Simulation summary

At the GLLB-SC level, Bi<sub>4</sub>CsK<sub>2</sub>RbSr<sub>4</sub> (No. 107) (+1.6% (001) biaxial strain, out-of-plane dimension fixed) shows a hole effective mass (harmonic mean over directions) of 1.049 m_e.
At the PBEsol level, Be<sub>2</sub>Hg<sub>2</sub>MgTe<sub>5</sub> (No. 160) (external pressure of 4 GPa) shows a hole effective mass (harmonic mean over directions) of 0.270 m_e.